The point defect Hᵢ in anti-K2NiF4-type Ca₄P₂O was studied in r²SCAN, against HSE06's band edges, where its donor level below the CBM equals 0.89 eV, its acceptor ionization energy ΔEA from the valence band edge equals 1.16 eV and its depth of the deepest CTL from the closest band edge equals 0.89 eV. The point defect Fᵢ in gallium aluminum oxide GaAl₃O₆ [P2₁] was studied in r²SCAN, against HSE06's band edges, where its donor level below the CBM equals 3.33 eV, its acceptor ionization energy ΔEA from the valence band edge equals 3.01 eV and its depth of the deepest CTL from the closest band edge equals 3.01 eV.